DFT results

With DD-r2SCAN, we obtain for an interstitial Ag atom in 4H-SiC (overall spin moment 1 μB when the defect charge is +2, 0 μB when it is +1, metastable arrangement when it is +1) a (2+/1+) CTL above the VBM of 0.74 eV and a (2+/1+) CTL below the CBM of 2.76 eV.

Calculations on HfCl4/WC(0001) (W-terminated, clean) (molecular adsorbate, areal density 1.14 nm⁻²) with vdW-DF2 (remark: the same calculation in r2SCAN+rVV10 missed its lab check; partly dissociated, with a bond stretched by over 18%; at best metastable, as a reacted form is lower in r2SCAN+rVV10) yield an adsorption energy (negative if bound) of -1.22 eV.